First-principles data

compound  system  functional  remark  mean bond distance from surface F to its 2 nearest-neighbor cations [Å]  average Bader charge of surface F_2c [e]  mean bond distance from surface O to its 2 nearest-neighbor cations [Å]  average Bader charge of surface O_2c [e]  mean bond distance from surface O to its 3 nearest-neighbor cations [Å]  average Bader charge of surface O_3c [e]
a free-standing (100) film of 6 cation layers cut from polar orthorhombic (Pca21) HfO2  polar axis c, with 1 HF taken up on each face per 25 Å² cell  r²SCAN+rVV10  not checked against measurements  2.10  -0.74  1.99  -1.23  2.12  -1.34